[r2SCAN ΔSCF on r2SCAN+rVV10 geometries] bare Si(100) p(2×2) surface with tilted dimers, surface Si atom (bonded to 3 Si, and to O of the adsorbate; 0.5 Å below the adsorbate-free surface's top heavy atom) beside intact adsorbed Cr(CO)6, coverage 0.85 per nm² (remark: its lab check passed, but had no case like this): core-level Si 2p3/2 binding energy (from the vacuum level of the adsorbate-free surface, calibrated to one measured line) = 104.92 eV, core-level Si 2p3/2 binding-energy shift (relative to the substrate's own line) = 0.68 eV, initial-state part of the Si 2p3/2 shift (relative to the substrate's own line) = 0.57 eV, final-state (screening) part of the Si 2p3/2 shift (relative to the substrate's own line) = 0.11 eV
[PBEsol ΔSCF on r2SCAN+rVV10 geometries] α-cristobalite SiO2(101) with 4.9 Q³ silanols/nm², Si atom (in C5H13OSi; bonded to O and 2 C, and to O of the surface) of the adsorbed product of the step O-SiMe2(NMe2)* + iPrOH → O-SiMe2(OiPr)* + HNMe2 (earlier: SiMe2(NMe2)2 binds at O-H and loses NMe2 as HNMe2), coverage 0.61 per nm² (remark: its lab check passed, but had no case like this; the product may have lower forms): core-level Si 2p3/2 binding energy (from the vacuum level of the adsorbate-free surface, calibrated to one measured line) = 107.46 eV, core-level Si 2p3/2 binding-energy shift (relative to the substrate's own line) = -0.94 eV